{"formula": "4H-SiC", "case": "complex formed by a phosphorus-for-silicon substitution and a silicon vacancy", "xc": "r²SCAN", "remark": "P_Si–v_Si can rearrange into a lower defect; v_Si can rearrange into a lower defect", "binding energy Eb for P_{Si}^{•} + V_{Si}′ ⇌ (P_{Si}–V_{Si})^{×} (positive = bound) [eV]": 0.58, "binding energy Eb for P_{Si}^{•} + V_{Si}′′ ⇌ (P_{Si}–V_{Si})′ (positive = bound) [eV]": 1.23, "binding energy Eb for P_{Si}^{•} + V_{Si}′′′ ⇌ (P_{Si}–V_{Si})′′ (positive = bound) [eV]": 1.61}